DFT results

formula, space group, method, result
half-Heusler SnPtZr, -, r2SCAN, electron Frohlich coupling 0.295; electron polaron binding 7.3 meV; electron polaron mass 0.89 m_e; hole Frohlich coupling 0.295; hole polaron binding 7.3 meV; hole polaron mass 0.88 m_e
γ-iron(III) oxyhydroxide, No. 36, r2SCAN+U+rVV10 and HSE06, highest polar longitudinal frequency 3286 cm-1